First-principles data

At the SevenNet-l3i5 (machine-learned potential) level, orthorhombic niobium titanium nitride (Nb3TiN3) [No. 71] shows a heat of formation of -1.1 eV/atom.
According to OFR2, monoclinic C18H12N2O2 [No. 5] has a theoretical minimum direct energy gap of 2.923 eV.
At the PBEsol level, monoclinic intermetallic RhCoRu2Ni2 [No. 8] shows an a of 5.215 Å, a b lattice parameter of 8.288 Å, a lattice parameter c of 6.784 Å, a ρ of 11.11 g/cm3, an average nearest-neighbour interatomic distance of 2.512 Å and a cell angle beta (conventional cell) of 101.0 degrees.
At the revTPSS level, tetragonal Ge5 N8 Zr1 [No. 82] shows a theoretical band gap of 1.4 eV.
At the r²SCAN level, orthorhombic ordered In0.25Al0.75P0.25Sb0.75 [No. 25] shows a lowest zone-centre optic mode frequency (negative when imaginary) of 44.66 cm⁻¹.
At the EAM (force field) level, tetragonal intermetallic PtAu4Mg4 [No. 139] (remark: doubtful: it relaxed to a cell whose proportions differ from the given one's by over 8%; without LO-TO splitting) shows a highest-frequency Γ mode without LO–TO splitting of 357 cm⁻¹.
At the LDA level, tetragonal intermetallic CoPd4Ni2Au [No. 99] shows a density of states N(E) averaged over approximately EF ± 0.2 eV of 1.308 states/eV per atom, a spin polarization near the Fermi level of -67.35 % and a maximum spin magnetic moment on a single atom of 1.906 μB.
According to PBEsol, orthorhombic La1 S1 Se2 Yb1 [No. 36] (+2.25% uniaxial strain along [010], other dimensions held) (remark: 4f levels left out) has a mh* (harmonic average over directions) of 0.490 m_e, a strain energy of 3.234 meV/atom and an axial stress under uniaxial loading (tensile positive) of 1.908 GPa.
At the LDA level, monoclinic intermetallic MnAu3Ga [No. 11] (spins alternating (010) planes) shows a total magnetic moment per atom of 0.0 Bohr magnetons per atom.
According to LAK, CaAl2O4 [P21/m] (remark: doubtful: it includes the strain energy of another functional's geometry) has a heat of formation of -3.4 eV/atom. As measured, CaAl2O4 (orthorhombic) has a formation enthalpy of -2326 kJ/mol.
According to LDA+SOC, trigonal iron silicide (Fe2Si) [No. 164] (-0.8% uniaxial strain along [0001]) has a total magnetic moment per atom of 0.6 Bohr magnetons per atom.
At the HSE06 level, tetragonal barium strontium tin oxide (Ba2SrSn3O9) [No. 123] shows a theoretical band gap of 2.6 eV.